{"formula": "InGaZnO4 (amorphous, quench rate = 270 K/ps)", "case": "O atom (neighbours Ga at 1.82 Å (which has 4 O), Zn at 1.95 Å (4 O), In at 2.09 Å (3 O); 2.6 Å from the defect) at an O vacancy (charge 0; the missing O was bonded to 1 In and 3 Zn; nearest metals In at 1.4 Å, Zn at 1.7 Å, Zn at 2.1 Å, Zn at 2.4 Å and Ga at 3.7 Å)", "xc": "r2SCAN with a full core hole", "remark": "such values missed their lab check; a learned potential made the glass", "ΔE_onset (O K-edge XAS, relative to the same atom without the defect) [eV]": 0.12, "O K-edge NEXAFS centroid shift referenced to the same atom without the defect [eV]": 0.04}